Simulation summary

Ba2SnIr3O12 (No. 5) by DFT (r2SCAN) → electron effective mass mn* (density of states) 4.7 mₑ, conduction-band effective DOS at 300 K 2.6e+20 per cm³, splitting between the lowest CB and the next like-spin CB 0.04 eV, mh* 5.5 mₑ, DOS effective mass m*_DOS (holes) 11 mₑ, valence-band effective DOS at 300 K 9.3e+20 per cm³
MgTi8O16 (P1) by r2SCAN+U → electron effective mass mn* (density of states) 2.7 mₑ, conduction-band effective DOS at 300 K 1.1e+20 per cm³, splitting between the lowest CB and the next like-spin CB 0.17 eV, energy separation to the opposite-spin conduction band minimum 0.07 eV, mh* 4.7 mₑ, DOS effective mass m*_DOS (holes) 3.3 mₑ
NaEuW2O8 (No. 82) by DFT (r2SCAN) → electron effective mass mn* (density of states) 14 mₑ, conduction-band effective DOS at 300 K 1.4e+21 per cm³, splitting between the lowest CB and the next like-spin CB 3.76 eV, energy separation to the opposite-spin conduction band minimum 3.67 eV, mh* 4.3 mₑ, DOS effective mass m*_DOS (holes) 3.9 mₑ
RbAuBr4 (P21/c) by r2SCAN+rVV10 → electron effective mass mn* (density of states) 7.8 mₑ, conduction-band effective DOS at 300 K 5.5e+20 per cm³, energy offset of the second conduction band from the first 0.00 eV, mh* 4.9 mₑ, DOS effective mass m*_DOS (holes) 9.0 mₑ, valence-band effective DOS at 300 K 6.7e+20 per cm³
Rb2MgHf2Se6 (No. 12) by r2SCAN+rVV10 → electron effective mass mn* (density of states) 2.3 mₑ, conduction-band effective DOS at 300 K 9e+19 per cm³, energy offset of the second conduction band from the first 0.18 eV, mh* 0.66 mₑ, DOS effective mass m*_DOS (holes) 1.8 mₑ, valence-band effective DOS at 300 K 5.9e+19 per cm³
ZnRh5S8 (No. 216) by DFT (r2SCAN) → electron effective mass mn* (density of states) 0.98 mₑ, conduction-band effective DOS at 300 K 2.4e+19 per cm³, splitting between the lowest CB and the next like-spin CB 0.08 eV, energy separation to the opposite-spin conduction band minimum 0.74 eV, mh* 3.0 mₑ, DOS effective mass m*_DOS (holes) 8.3 mₑ
RbLa2CoO5 (P4/mbm) by r2SCAN+U → electron effective mass mn* (density of states) 23 mₑ, conduction-band effective DOS at 300 K 2.8e+21 per cm³, splitting between the lowest CB and the next like-spin CB 0.00 eV, energy separation to the opposite-spin conduction band minimum 0.03 eV, mh* 5.0 mₑ, DOS effective mass m*_DOS (holes) 4.0 mₑ
SrBeAsF (No. 129) by DFT (r2SCAN) → electron effective mass mn* (density of states) 0.60 mₑ, conduction-band effective DOS at 300 K 1.2e+19 per cm³, energy offset of the second conduction band from the first 0.23 eV, mh* 0.44 mₑ, DOS effective mass m*_DOS (holes) 3.1 mₑ, valence-band effective DOS at 300 K 1.3e+20 per cm³